DFT (PBE) predicts that ScPd2Pb (space group Fm-3m) has an average volume per atom of 18.8 Å³/atom. r2SCAN meta-GGA gives Pd5InSe (space group P4/mmm) a ΔHf of -0.41 eV atom⁻¹. r²SCAN+U predicts that K2MgCrF6 (space group Pmc21) has a magnetization M of 0.00 μB/atom. r²SCAN+U gives LiNbO3-type FeScO3 a ΔHf of -2.79 eV atom⁻¹. r²SCAN+rVV10 gives Ca3U2Cl12 (space group P-3) (element: Cl) an electric field gradient Vzz at the Cl site of -4.07 10²¹ V/m², a Cl quadrupolar asymmetry parameter ηQ of 0.81, a CQ(³⁵Cl) of 8.04 MHz and a ³⁵Cl NQR frequency of 4.44 MHz. DFT (PBE) predicts that CsRaBi (space group P4/nmm) has a computed energy band gap of 0.20 eV. r²SCAN+U predicts that SnV2TcO8 (space group C2/m) has a computed lowest direct bandgap of 0.38 eV. r²SCAN+U+rVV10 gives NbV2Cl7 (space group C2/m) a ΔHf of -1.51 eV atom⁻¹. In the lab, RbReO4 (I41/a) shows a formation enthalpy of -1.857 eV/atom (298 K). optB86b-vdW predicts that scheelite-type rubidium perrhenate has a ΔHf of -2.03 eV atom⁻¹. r²SCAN+rVV10 gives orthorhombic CsSnBr3 (space group Pnma) a ΔHf of -1.36 eV atom⁻¹. vdW-DF3-opt2 gives Dy2SeSCl2 (space group Pmm2) a mass density of 5.17 g/cm^3 and an E_hull (compound itself excluded from the hull) of 46 meV atom⁻¹. DFT (PBE) predicts that Cs2LiSbS4 (space group Fddd) has a ΔHf of -0.90 eV atom⁻¹. HSE06 hybrid DFT gives beryllium silicon nitride (space group Cm) a ΔHf of -1.27 eV atom⁻¹. r2SCAN meta-GGA gives K3SbO4 (space group Pmn21) a magnetization M of 0.00 μB/atom. HSEsol predicts that NaBaAlP2 (space group Cmme) has a computed energy band gap of 1.46 eV. G₀W₀@r²SCAN gives antifluorite potassium chloroplatinate (space group Fm-3m) (start: r²SCAN) a smallest direct energy gap from single-shot GW with r²SCAN orbitals and eigenvalues of 4.16 eV and a G₀W₀/r²SCAN gap difference Eg(direct) − Eg(fundamental) of 0.00 eV. r2SCAN meta-GGA predicts that MnV4N5 (space group Cmcm) has a computed energy band gap of 0.00 eV. r2SCAN meta-GGA gives ScMnCoNi (space group F-43m) an average volume per atom of 13.8 Å³/atom. PET-OMat, on slabs that it relaxed and DFT didn't predicts that CaNi3O6 (space group C2/m) (face: (0 0 1)) has a weighted surface energy of the Wulff shape (slabs relaxed by MLIP only) of 0.60 J/m^2, a percentage of total facet area on the dominant form of the equilibrium habit, from slabs relaxed by a machine-learned force field (MLFF) alone of 65 %, a flatness of the Wulff construction from ML-relaxed slabs without DFT relaxation of 1.01, an equilibrium morphology elongation from slabs optimized solely with a machine-learned force field of 1.15, an equilibrium morphology sphericity from slabs optimized solely with a machine learning force field of 0.81 and a {001} facet fraction in the Wulff construction (MLIP-relaxed slabs, no DFT relaxation) of 0.0 %. r2SCAN meta-GGA predicts that NaCaYS3 (space group Imm2) has an average volume per atom of 22.5 Å³/atom. HSE06 hybrid DFT predicts that KAgF2 (space group I41/amd) has an average volume per atom of 17.5 Å³/atom. r2SCAN meta-GGA gives BaMn2ThO6 (space group P4/mmm) an average volume per atom of 12.2 Å³/atom. DFT (PBE) gives BaCd2As2 (space group Pnma) an average volume per atom of 28.0 Å³/atom. r2SCAN meta-GGA gives IrSeBr (space group P-3m1) a magnetization M of 0.00 μB/atom. r2SCAN meta-GGA predicts that Cr3CP (space group Cmcm) has a shear modulus of elasticity of 96 GPa and a Young's modulus of 237 GPa. r2SCAN meta-GGA predicts that V2Ru2C (space group P63/mmc) has a shear modulus of elasticity of 76 GPa and a Young's modulus of 209 GPa. r2SCAN meta-GGA predicts that Na3MnSnP3 (space group P-4m2) has a magnetization M of 0.00 μB/atom. r²SCAN+U predicts that MgNiTi2O6 (space group R-3) has a ΔHf of -2.87 eV atom⁻¹. PBEsol, harmonic predicts that trilithium borate (space group R3m) has a lowest Γ-point optical phonon frequency (PBEsol, negative if imaginary) of 158 cm⁻¹, a highest zone-centre vibrational frequency in PBEsol neglecting LO–TO splitting of 1241 cm⁻¹, a lowest cell-doubling zone-boundary phonon frequency from PBEsol (imaginary frequencies given as negative) of 54 cm⁻¹, a most negative imaginary-mode wavenumber calculated with the PBEsol functional (0 if none) of 0 cm⁻¹, a maximum phonon frequency (PBEsol) of 1359 cm⁻¹ and an average phonon wavenumber in GGA-PBEsol of 502 cm⁻¹. r2SCAN meta-GGA gives Li2Ag4O3 (space group C2/m) an average volume per atom of 13.3 Å³/atom. DFT (PBE) predicts that Ti3Co7B2 (space group R-3m) has a magnetization M of 0.00 μB/atom. r²SCAN+rVV10 gives CsPbO(CO3) (space group Cm) a ΔHf of -1.55 eV atom⁻¹.